First-principles data

Ti2VN3(001) surface in I4/mmm, No. 139, 12.5 Å slab by r²SCAN -> surface energy 1.16 J/m²
FeB-type titanium monosilicide(100) surface in Pnma, No. 62, 12.9 Å slab by vdW-DF-C09 (remark: doubtful: it includes the strain energy of another functional's geometry) -> surface energy 2.86 J/m²
GeSi3C3Sn(11-20) surface in P3m1, No. 156, 8.3 Å slab by GGA-PBE (remark: doubtful: it includes the strain energy of another functional's geometry) -> surface energy 0.74 J/m²
ordered Pt2Ge0.5Si0.5(010) surface in C2/m, No. 12, 6.0 Å slab by r²SCAN (remark: doubtful: it includes the strain energy of another functional's geometry) -> surface energy 1.52 J/m²